r²SCAN+rVV10 run on WSSe/ZrSSe heterobilayer finished: E_bind = 15.9 meV/Å², interlayer distance = 3.51 Å, interface dipole barrier = -0.111 eV
r²SCAN+rVV10 with HSE06 band edges run on arsenic triselenide (010)/lanthanum zirconate (110) heterojunction finished: VBO (As2Se3 − La2Zr2O7) = 1.28 eV, CBO (As2Se3 − La2Zr2O7) = -2.30 eV
a learned potential, on a structure that it relaxed and DFT didn't run on HfZrC (space group C2/m, monoclinic), partner: sapphire(0001), face: (1 0 0) finished: work of adhesion to the (0001) sapphire surface by machine-learned force field (MLFF-optimised structure, not DFT-optimised) = 1.15 J m⁻²
r²SCAN+rVV10 with HSE06 band edges run on indium oxybromide/ZrSeS heterobilayer finished: CBO (InOBr − ZrSeS) = 0.586 eV
r²SCAN+rVV10 with HSE06 band edges run on magnesium ditelluride (100)/KHgF3(100) heterojunction finished: VBO (MgTe2 − KHgF3) = 1.90 eV, CBO (MgTe2 − KHgF3) = 1.47 eV
r²SCAN+rVV10 run on TiTc(110) on top of Gd3NbO7(100) finished: minimum atom–atom distance between film and substrate = 2.05 Å, potential step due to the interface dipole = 1.93 eV
r²SCAN+rVV10 run on defect chalcopyrite ZnGa2Te4 (space group I-4, tetragonal) finished: V/N = 30.1 Å³ per atom
r²SCAN+rVV10 with HSE06 band edges run on P-3m1 SnS2(0001) on P63mc InN(0001)A finished: VBO (SnS2 − InN) = -0.383 eV, CBO (SnS2 − InN) = 1.22 eV
r²SCAN+rVV10 run on palladium(111) on top of platinum silicide (011), fit 3 finished: work of separation = 3.65 J m⁻², minimum atom–atom distance between film and substrate = 2.22 Å, contact potential = 0.327 eV
HSE06 + spin-orbit coupling run on gallium arsenide–Ga0.75In0.25As heterointerface, coherently strained to (001)-oriented Ga0.75In0.25As finished: CBO (Ga0.75In0.25As − GaAs) = -0.206 eV, VBO (GaAs − Ga0.75In0.25As) = 0.0618 eV, calculated energy gap of GaAs = 1.03 eV, calculated energy gap of Ga0.75In0.25As = 0.883 eV
r²SCAN+rVV10 run on scandium fluoride (110) on top of gallium arsenide (110) finished: work of separation = 0.897 J m⁻², minimum atom–atom distance between film and substrate = 1.98 Å, potential step due to the interface dipole = 1.29 eV
DFT-r2SCAN run on Hf3Mn on amorphous Al2O3 (remark: a learned potential made the glass; this method failed a lab check: effective work function on HfO₂) finished: Φ_m,eff = 3.76 eV
r²SCAN with HSE06 band edges run on tin on top of AlGaSb2(001) (remark: this method failed a lab check: a barrier's change between two contacts on one III–V crystal; this method failed a lab check: a barrier's change between two nitrides or other such compounds on Si or Ge) finished: n-type barrier height = 0.0551 eV, p-type barrier height = 0.793 eV
r²SCAN+rVV10 run on Pt5Se4(001) on top of aluminum arsenide (110) finished: minimum atom–atom distance between film and substrate = 2.46 Å, potential step due to the interface dipole = 0.522 eV
r²SCAN+rVV10 run on ruthenium dioxide (100) on top of NdPt2(110) finished: work of separation = 3.26 J m⁻², minimum atom–atom distance between film and substrate = 2.16 Å, contact potential = 2.72 eV
DFT-r2SCAN run on Fe5Ni6Ge (space group P4/mmm, tetragonal) finished: lattice mismatch strain on Ge(001) (best symmetry-preserving match) = 12.1 %, minimum matching area on Ge(001) within 2% lattice mismatch = 64 Å², lattice mismatch strain with Ge(001) for the best simple match that retains symmetry = 12.1 %, lattice mismatch strain with Ge(001) at the best simple match = 12.1 %